Calculated properties

Task: estimate the HSEsol result for Ce2Mn2SiGe (P4mm).
Answer: volume 18.1 Å³ per atom